Mg5TeSe3S (space group R3m) by HSE06+D3 → calculated band-gap energy 1.09 eV
Ti7C6 (space group P-1, no. 2), (-1 2 5)-oriented surface by r²SCAN → work function φ 3.99 eV
Sc2Hf8Sn2N9 (space group P4/mmm) by r²SCAN → E_form -1.71 eV atom⁻¹
Zn2Li5N3 (space group R-3m, no. 166) by r²SCAN → bulk modulus K 88 GPa
ThSiC2 (space group P21/c, no. 14) by r²SCAN → E_form -0.08 eV atom⁻¹
AlAuTe2 (space group I-42d, no. 122) by HSE06+D3 → calculated smallest direct gap 1.40 eV, calculated band gap with SOC 1.22 eV, D_calc 6.97 g/cc, decomposition energy (negative if stable) 25 meV/atom
Zn9Se8Cl2 (space group P-4m2, no. 115) by HSE06 → calculated band-gap energy 2.64 eV
Sr4O3 (space group Pm-3m, no. 221) by r2SCAN+rVV10 → average volume per atom 20.2 Å³ per atom
Ni2Co3Y (space group P6/mmm, no. 191), elements: metals by r²SCAN → lowest antisite pair formation energy 0.07 eV
TiYSbO6 (space group P312, no. 149) by r2SCAN+rVV10 → E_form -2.90 eV atom⁻¹
spinel cadmium aluminum oxide (space group Fd-3m, no. 227) by r²SCAN → shear modulus 72 GPa, Young modulus 192 GPa
Mn6RbGe2 (space group P4/mmm, no. 123) by r²SCAN → shear modulus 27 GPa, Young modulus 62 GPa
Pd3Zn10O16 (space group Pmmm, no. 47) by HSE06 → average volume per atom 10.8 Å³ per atom
InSe (space group Pnnm), (100) surface by r²SCAN (remark: perhaps lowered by a distortion) → surface energy per unit area 0.36 J m⁻²
Ni2Ge2P (space group P21/m, no. 11), (1 0 0)-oriented surface, spin-paired calculation by GGA-PBEsol → surface energy per unit area 0.88 J m⁻²
Ni3Th3Sb4 (space group I-43d, no. 220), (1 0 0)-oriented surface, spin-paired calculation by r²SCAN (remark: may be polar) → surface energy per unit area 1.44 J m⁻²
Mg4Sr3ON4 (space group R-3m, no. 166) by r²SCAN → ε∞ (r2SCAN) 4.94
RaSe3S4 (space group P3, no. 143) by HSE06 → calculated smallest direct gap 2.27 eV
Sn2Ni3Sb (space group Cmcm, no. 63), H interstitial by r²SCAN → Eb of one added H atom -0.50 eV, V(host + one H atom) − V(host) 4.2 Å³, net spin moment change of the simulation cell after inserting one hydrogen atom 0.00 μB
NiMg2Li (space group Fm-3m, no. 225) by r²SCAN → average volume per atom 15.7 Å³ per atom
PtRe2W6C7 (space group R-3m, no. 166) by r²SCAN → D_calc 16.63 g/cc, decomposition energy (negative if stable) 44 meV/atom, energy of cohesion 7.76 eV atom⁻¹, electronic DOS g(EF) 0.23 per eV per atom
Ga16Ir15 (space group Cmmm, no. 65) by r²SCAN → net magnetic moment μ 0.00 Bohr magnetons per atom
La3Bi2Ga3O12 (space group P1), neutral Ga vacancy by r²SCAN → change in total cell magnetization due to one vacancy 1 μB
La2Bi4Al3Ir3O18 (space group P-3), (01-13) surface by r²SCAN (remark: may be polar) → surface energy per unit area 1.37 J m⁻²
Mo4Y2O15 (space group P21/c, no. 14) by r²SCAN → net magnetic moment μ 0.00 Bohr magnetons per atom
Co4Cu3CaO12 (space group Im-3, no. 204), (1 0 0)-oriented surface by r²SCAN → surface energy per unit area 1.37 J m⁻²
ZrGa3LaCa2Si2O14 (space group C2, no. 5) by HSE06 → average volume per atom 12.8 Å³ per atom
kyanite-type Al2GeO5 (space group P-1, no. 2), (0 1 0)-oriented surface by r²SCAN → ionization energy 7.41 eV
Zn7Mg24PbO32 (space group Pm-3m, no. 221) by HSE06 → calculated band-gap energy 3.60 eV
half-Heusler PtMgSb, (1 1 0)-oriented surface by RPBE → RPBE adsorption energy of C 3.64 eV, RPBE-calculated adsorption energy E_ads for CH3 0.98 eV, RPBE adsorption energy of C relative to that of CH3 2.66 eV
Ca2Ge3O8 (space group C2/m) by r²SCAN → bulk modulus K 148 GPa
Ti3Al2Ca3O12 (space group Ia-3d, no. 230) by GGA-PBEsol → D_calc 3.65 g/cc, decomposition energy (negative if stable) 27 meV/atom